DFT results

PBEsol gives diffusion of the Si self-interstitial along the (101) twin boundary in MnP-type NiSi (remark: not checked against measurements; a path might leave an antisite behind) a migration energy barrier in the [010] direction of 1.57 eV.
r²SCAN+rVV10//rev-vdW-DF2 gives CH3CH* → CH2CH* + H* on the Si-terminated Mo3Si(110) surface (remark: not checked against measurements) a reaction energy with each species adsorbed separately of 0.22 eV.
PBEsol gives Ir35Si65 with an amorphous structure (rapidly cooled from the liquid state) (remark: a learned potential made the glass) a shortest d(Ir–Ir) of 2.69 Å, a shortest Ir–Si distance of 2.26 Å and a shortest d(Si–Si) of 2.27 Å.
PBE0-D3(BJ)//ωB97X-D3(BJ) predicts that the SO(OH)⁺ + OH + 2e⁻ channel in electron ionization of gas-phase SO(OH)2 (parent molecule: sulfurous acid) (remark: not checked against measurements) has a minimum energy thermochemically required for the reaction at 0 K of 11.96 eV.
HSE06 predicts that the germanium–vacancy complex (Ge_Si–v_Si) in β-Si3N4 (ground-state configuration in each charge state) (remark: the supercell may bias an open shell's anisotropy; not checked against measurements) has a (-1/-2) charge transition level above the VBM at -1.5% hydrostatic volume change of 1.641 eV, a (-1/-2) charge transition level above the VBM at +1.5% hydrostatic volume change of 1.636 eV, a (-1/-2) charge transition level above the VBM at +2% biaxial strain in the (001) plane of 1.701 eV, a thermodynamic transition level (-1/-2) relative to the valence band maximum, uniaxial stress along [100] giving -1% strain, energetically preferred orientation of 1.646 eV and a thermodynamic transition level (-1/-2) relative to the valence band maximum, uniaxial stress along [100] giving +1% strain, energetically preferred orientation of 1.655 eV.
rev-vdW-DF2 on r²SCAN+rVV10 geometries predicts that one Nb atom on freestanding single-layer h-BN with an isolated B monovacancy (remark: the same calculation in r2SCAN+rVV10 missed its lab check) has an Eb at the lowest-energy site, relative to the free atom (positive = bound) of 11.16 eV, a ΔETS for atom permeation, referenced to the gas-phase atom of -9.84 eV, an energy at the most stable site relative to an adatom on the pristine sheet of -10.12 eV and a transition-state energy for passing through the sheet, relative to an adatom on the pristine sheet of -8.81 eV.
ωB97M-V without VV10//ωB97X-D3(BJ) predicts that gaseous MoOFCl (name: chlorofluorooxomolybdenum) (remark: not checked against measurements) has an average static electronic dipole polarizability of 7.98 Å^3.
harmonic transition-state theory on r²SCAN+rVV10//rev-vdW-DF2 gives the reaction CH3C(CH)C(CH2)CH3* + O* → CH3C(CH)C(CH)CH3* + OH* on Ru(10-11) (remark: the same calculation in rev-vdW-DF2 missed its lab check on barriers) a log10 of the forward rate constant in s⁻¹ at 200 °C, per site at unit coverages of 0.3, a log10 of the forward rate constant in s⁻¹ at 300 °C, per site at unit coverages of 2.6, a log10 of the forward rate constant in s⁻¹ at 400 °C, per site at unit coverages of 4.2 and a log10(k_rev/s⁻¹) at 300 °C, per site at unit coverages of 1.8.